r2SCAN+U run on CsF6MoNa2 (P21/c, No. 14) finished: EFG V_zz (Cs) = -11.9 ×10²¹ V/m², Cs-site field-gradient asymmetry parameter = 0.86, absolute value of the nuclear quadrupole coupling constant of cesium = 0.990 MHz, highest nuclear quadrupole resonance frequency of cesium = 0.195 MHz, EFG V_zz (Na) = 0.96 ×10²¹ V/m², Na-site field-gradient asymmetry parameter = 0.89
r2SCAN meta-GGA run on AsGeRh2 (Pmn21, No. 31) finished: EFG V_zz (Ge) = 8.94 ×10²¹ V/m², Ge-site field-gradient asymmetry parameter = 0.89, absolute value of the nuclear quadrupole coupling constant of germanium = 42.4 MHz, highest nuclear quadrupole resonance frequency of germanium = 6.58 MHz, EFG V_zz (As) = -8.65 ×10²¹ V/m², As-site field-gradient asymmetry parameter = 0.73
r2SCAN meta-GGA run on CTeY2 (R-3m, No. 166) finished: EFG V_zz (Y) = 1.88 ×10²¹ V/m², Y-site field-gradient asymmetry parameter = 0.00, EFG V_zz (C) = 0.20 ×10²¹ V/m², C-site field-gradient asymmetry parameter = 0.00, EFG V_zz (Te) = 9.84 ×10²¹ V/m², Te-site field-gradient asymmetry parameter = 0.00
r2SCAN meta-GGA run on Rb4RuO4 (C2/m) finished: EFG V_zz (Ru) = 1.26 ×10²¹ V/m², Ru-site field-gradient asymmetry parameter = 0.46, absolute value of the nuclear quadrupole coupling constant of ruthenium = 14.0 MHz, highest nuclear quadrupole resonance frequency of ruthenium = 4.03 MHz, EFG V_zz (O) = -2.11 ×10²¹ V/m², O-site field-gradient asymmetry parameter = 0.08